DFT results

Within r2SCAN, La₂ZnO₂ (space group I4/mmm) is found to have an interband ε2 at 0.5 eV of 17, an interband ε2 at 0.75 eV of 8.8, an interband ε2 at 1 eV of 5.4, an interband ε2 at 1.25 eV of 2.3, an interband ε2 at 1.5 eV of 2.1 and an interband ε2 at 2 eV of 1.9.